Computed values

At the r2SCAN meta-GGA level, an O atom (neighbours Ga at 1.85 Å (which has 4 O), Zn at 1.95 Å (5 O), Zn at 2.08 Å (5 O), Zn at 2.43 Å (4 O); 2.82 Å from the defect) at an O vacancy holding two H (charge 0; as two H on metals; the missing O was bonded to 2 In, 1 Ga and 1 Zn; nearest metals In at 2.0 Å, In at 2.2 Å, Ga at 2.3 Å, Zn at 2.8 Å and Ga at 3.3 Å) in amorphous phase of In-Ga-Zn-O with 3:1:2 cation stoichiometry (remark: not checked against measurements; a learned potential made the glass; includes a lasting rearrangement of the glass; with the core hole its sign may differ) shows an initial-state O 1s core-level shift (CLS) from the mean O binding energy in the defect-free film of 0.17 eV and an initial-state oxygen 1s core-electron binding energy minus that of the same atom without the defect of 0.46 eV.
At the rev-vdW-DF2//r²SCAN+rVV10 level, the reaction GaCl3(g) → GaCl2* + Cl* (dissociative adsorption; GaCl2 goes to the As atom and Cl to the Al atom) at two bonded surface atoms (bare Al and bare As) on clean (110)-oriented AlAs surface (calculated in a cell of 1.36 square nanometers) (remark: not checked against measurements; other bonds change too) shows a reaction energy relative to the separated reactants of -2.11 eV.
According to r²SCAN+rVV10, MoCl₅ on the bare (10-10) surface of wurtzite ZnO (intact molecule, surface coverage 0.75 nm^-2) (remark: a bond of the surface opens) has a total Bader charge summed over the adsorbate atoms, net of nuclear charge of -0.36 e, a vacuum level shift upon adsorption of 0.64 eV and an absolute Hirshfeld spin moment of the adsorbate of 0.93 Bohr magnetons.
At the RPBE//r²SCAN+rVV10 level, the removal of one surface atom as SiF4(g) on 14.9 HF nm⁻² on initially bare 4H-SiC(11-20) (simulation cell with a 1.07 nm² cross-section parallel to the surface) (remark: not checked against measurements; a rebuilt layer, which a real surface needn't reach; an upper bound) shows an energy required for removal at the least strongly held site found, any ligands being taken from the surface of 2.52 eV.
According to BEEF-vdW on rescaled rev-vdW-DF2 geometries, interstitial fluorine just below the palladium (111) surface (F coverage 10.1 atoms/nm² (6 per cell), most weakly bound atom at its most stable subsurface site within 2.15 Å of the surface, the rest staying adsorbed) (remark: the same calculation in rev-vdW-DF2 missed its lab check on pure metals; a host atom moved far off its site; metastable, as a structure with a displaced host atom lies lower; reference state: metastable, as a structure with a displaced host atom lies lower) has an energy with respect to surface-adsorbed F of 0.23 eV.
According to HISS, interstitial O near the interface of amorphous HfO2 on monolayer MoS2 (3.7 Å into the amorphous HfO2 from interface 2, bonded to 1 Hf + 1 O at charge +1, bonded to 3 Hf at charge -2, Fermi level at the VBM of monolayer MoS2, against O2 molecules) (remark: one site in one model; not converged with the cell's size; its depth differs with its charge; not checked against measurements) has a formation energy of the -1 charge state of 2.94 eV.
At the PBEsol on rescaled r²SCAN geometries level, interstitial N paired with Cl substituting for Mo in Mo (Im-3m) (supercell size: 108 sites) (remark: not checked against measurements; the interaction reaches far, so further shells and periodic images may matter; only an order of magnitude, with no vibrational entropy) shows a common logarithm of the equilibrium pair formation constant at 100 °C (pairs over the product of unbound solutes, each normalised per host atom, at infinite dilution) of 15.8 and a common logarithm of the equilibrium pair formation constant at 400 °C (pairs over the product of unbound solutes, each normalised per host atom, at infinite dilution) of 8.6.
At the r²SCAN with HSE06 band edges level, a Na atom occupying a Nb lattice site in B-Nb₂O₅ (dopant-favourable growth limit, (Δμ_Na, Δμ_Nb) = (-3.28, -7.36) eV with respect to the elements) (remark: not checked against measurements) shows an E_f(q = 0, EF = E_VBM) of 6.01 eV, an E_f(q = -1, EF = E_VBM) of 7.79 eV, an E_f(q = -2, EF = E_VBM) of 10.07 eV, an E_f(q = -4, EF = E_VBM) of 13.08 eV and a formation energy with the Fermi level at midgap of 4.96 eV.